Simulation summary

## Rb2GeS3 in C2/m, Br_S defect (site 1 of 3), doped with 16.7% bromine
PBEsol results
lattice parameter a: 13.72 Å
lattice constant b: 6.822 Å
unit-cell parameter c: 10.06 Å
mean dopant–nearest-neighbour distance: 2.903 Å
change in cell volume per atom: 4.653 %